DFT results

the reaction CH3CH2I* → CH3CHI* + H* on Ru(0001) precovered with 1.3 dmpd per nm², 1.59 nm² cell, dmpd: 2,4-dimethylpentadienyl by harmonic transition-state theory on rev-vdW-DF2 (remark: this method missed its lab check on clean surfaces' barriers; any barrier to entering the layer is left out; only an estimate, as no saddle converged; further bonds break past the saddle) => log10 of the reaction probability per collision from the gas (300 °C, if the layer doesn't block it) -0.1
the reaction H2O* → OH* + H* on Mo(110) precovered with 2.9 (CH3)3CN per nm², 1.75 nm² cell by harmonic transition-state theory on rev-vdW-DF2 (remark: this method missed its lab check on clean surfaces' barriers; any barrier to entering the layer is left out) => log10 of the reaction probability per collision from the gas (300 °C, if the layer doesn't block it) -0.5
reaction Ir(EtCp)(cod)* → Ir(cyclo[C(CHCH3)CHCHCHCH])(cod)* + H* on Ir(111) precovered with 3.7 CO per nm², 1.61 nm² cell, cod: 1,5-cyclooctadiene by harmonic transition-state theory on rev-vdW-DF2 (remark: this method missed its lab check on clean surfaces' barriers; any barrier to entering the layer is left out; may be too fast, as any rise to the separated fragments isn't counted) => log10 of the reaction probability per collision from the gas (300 °C, if the layer doesn't block it) 0.0